{"compound": "CdNa2SiSe2S2", "space_group": "No. 5", "method": "HSEsol", "CBM effective mass [m_0]": 0.24}
{"compound": "Zn2Cd3Te3Se2", "space_group": "No. 8", "method": "vdW-DF-cx+U", "CBM effective mass [m_0]": 0.06}
{"compound": "AlYLa2O6", "space_group": "No. 14", "method": "PBEsol", "remark": "doubtful", "CBM effective mass [m_0]": 2.06}
{"compound": "spinel MgSc2Se4", "space_group": "Fd-3m", "method": "LDA", "CBM effective mass [m_0]": 0.43}
{"compound": "Tl3InSc4O8", "space_group": "Pm", "method": "r²SCAN", "CBM effective mass [m_0]": 0.55}
{"compound": "Mg2ZnNiO4", "space_group": "Cmmm", "method": "PBEsol", "remark": "not the ground state; doubtful: the gap is so narrow that the bands may be inverted", "CBM effective mass [m_0]": 0.81}
{"compound": "Ag2CaGeF8", "space_group": "No. 65", "method": "r²SCAN+SOC", "CBM effective mass [m_0]": 0.59}
{"compound": "CsTlTe", "space_group": "P3m1", "method": "LDA", "CBM effective mass [m_0]": 1.07}
{"compound": "Mg2Ge2PSb3", "space_group": "No. 5", "method": "r²SCAN", "remark": "doubtful", "CBM effective mass [m_0]": 0.11}
{"compound": "Zn4Te3Se", "space_group": "No. 166", "method": "r²SCAN+D3(BJ)", "CBM effective mass [m_0]": 0.20}
{"compound": "tetragonal H4NI", "system": "freestanding sheet, 2 layers", "method": "r²SCAN+SOC", "CBM effective mass [m_0]": 0.40}
{"compound": "Hf2TiSnS8", "space_group": "P2/m", "method": "SOGGA", "remark": "doubtful: the gap is so narrow that the bands may be inverted", "CBM effective mass [m_0]": 0.47}
{"compound": "AlZnPS", "space_group": "No. 160", "method": "r²SCAN", "remark": "doubtful", "CBM effective mass [m_0]": 0.37}
{"compound": "SnCu4SiS6", "space_group": "No. 8", "method": "HSE06", "CBM effective mass [m_0]": 0.24}
{"compound": "PdCs2S2", "space_group": "No. 71", "method": "LDA", "remark": "doubtful", "CBM effective mass [m_0]": 1.09}
{"compound": "Sr2ZnPBi", "space_group": "No. 11", "method": "r²SCAN", "CBM effective mass [m_0]": 0.53}